{"compound": "monoclinic Pd3PtGe2Si2", "space_group": "Pm, monoclinic", "method": "rSCAN", "remark": "doubtful: it includes the strain energy of another functional's geometry", "energy relative to the composition-weighted average of Pd2GeSi and Pt2GeSi in their Pmn21 forms [meV atom⁻¹]": -4.879}